Simulation summary

1. Ni4Cu4Zn (001) surface (I4/mmm), 3.6 Å thick: vdW-DF3-opt1 (remark: doubtful: it includes the strain energy of another functional's geometry) γ_surf 2.2 J/m2
2. Mg3Ir2CuIn3 (10-10) surface (P-62m), 19.8 Å thick: GGA-PBEsol γ_surf 1.4 J/m2
3. Ti3AgTe6 (R-3), (11-20) surface, 13.1 Å film: r²SCAN (remark: doubtful: it includes the strain energy of another functional's geometry) γ_surf 0.4 J/m2
4. CsCrSe2 (11-20) surface (R-3m), 9.6 Å thick: MACE-MPA-0 (machine-learned potential) γ_surf 0.3 J/m2
5. CaPdSeO6 (11-20) surface (P312), 10.0 Å thick: r²SCAN γ_surf 1.4 J/m2
6. Ca3Ag2F8 (100) surface (P2/m), 13.3 Å thick: HSE06 (remark: doubtful: the cell may not be fully relaxed) γ_surf 0.3 J/m2
7. MgTi4Rh5 (P4/mmm), (110) surface, 8.8 Å film: r²SCAN γ_surf 1.7 J/m2
8. PtSnS (100) surface (Pca2_1), 6.1 Å thick: MS0 (remark: doubtful: it includes the strain energy of another functional's geometry) γ_surf 0.6 J/m2
9. Hf3Co2Au3 (10-10) surface (P-62m), 6.0 Å thick: PET-OMat-S (machine-learned potential) γ_surf 2.1 J/m2
10. Hf2CN4 (11-20) surface (P-3m1), 8.8 Å thick: LAK (remark: doubtful: it includes the strain energy of another functional's geometry) γ_surf 1.5 J/m2
11. Hg3ZnTe4 (R3m), (11-20) surface, 4.5 Å film: PBEsol+D3 (remark: doubtful: it includes the strain energy of another functional's geometry) γ_surf 0.4 J/m2
12. EuGe2-type BaSi2 (10-11) surface, 11.6 Å thick: r²SCAN γ_surf 0.5 J/m2
13. double perovskite Sr2LuBiO6 (010) surface, 11.9 Å thick: GGA-PBEsol γ_surf 1.2 J/m2
14. BaBe2N2 (101) surface (I4/mcm), 4.7 Å thick: GGA-PBEsol γ_surf 0.9 J/m2
15. IrRh3 (I4/mmm), (100) surface, 5.7 Å film: PET-MAD-S 1.6 (machine-learned potential) γ_surf 2.7 J/m2
16. Ti4GeC2Bi (11-20) surface (P-6m2), 4.7 Å thick: GGA-PBEsol γ_surf 2.0 J/m2
17. CuCoS2 (11-20) surface (R-3m), 5.0 Å thick: r2SCAN+rVV10 γ_surf 1.1 J/m2
18. CaHfN2 (R-3m), (10-10) surface, 9.4 Å film: r2SCAN+D3(BJ) γ_surf 3.6 J/m2
19. CaNiGa2 (110) surface (Cmcm), 7.4 Å thick: r²SCAN γ_surf 1.2 J/m2
20. Ir4Co5 (100) surface (I4/mmm), 7.7 Å thick: PET-OMat-S (machine-learned potential) γ_surf 2.8 J/m2
21. FeCo2Ni2 (110) surface (I4mm), 5.2 Å thick: EAM (force field) γ_surf 1.9 J/m2
22. Zn2SeTe (Cm), (010) surface, 10.4 Å film: HSE06 γ_surf 0.3 J/m2
23. TiNb2C2 (C2/c), (110) surface, 8.9 Å film: HSE06 (remark: doubtful: it includes the strain energy of another functional's geometry) γ_surf 3.3 J/m2
24. Ca4Pt2Pd (0001) surface (R-3m), 7.9 Å thick: HSE06 (remark: doubtful: it includes the strain energy of another functional's geometry) γ_surf 0.5 J/m2
25. Pd3Zn2Al2 (R-3m), (0001) surface, 6.8 Å film: r²SCAN γ_surf 1.3 J/m2
26. Ag5Al2 (110) surface (I4/mmm), 10.8 Å thick: HSE06 (remark: doubtful: it includes the strain energy of another functional's geometry) γ_surf 0.9 J/m2
27. LaPtAs (I41md), (110) surface, 4.5 Å film: r2SCAN+SOC (remark: doubtful: it includes the strain energy of another functional's geometry) γ_surf 1.0 J/m2
28. Mg4ZnSn3 (110) surface (P4/mmm), 4.5 Å thick: PET-OMAD-S (machine-learned potential) γ_surf 0.6 J/m2
29. CaMgAgGa (110) surface (F-43m), 7.3 Å thick: vdW-DF3-opt2 (remark: doubtful: it includes the strain energy of another functional's geometry) γ_surf 0.8 J/m2
30. Tl2Cu2SnSe4 (110) surface (Fmm2), 8.0 Å thick: SevenNet-0 (machine-learned potential) γ_surf 0.1 J/m2
31. Cs2Po5 (001) surface (C2/m), 10.6 Å thick: vdW-DF-C09 (remark: doubtful: it includes the strain energy of another functional's geometry) γ_surf 0.3 J/m2
32. LaPt2Ge (100) surface (Cmcm), 10.2 Å thick: HSE06 (remark: doubtful: it includes the strain energy of another functional's geometry) γ_surf 1.1 J/m2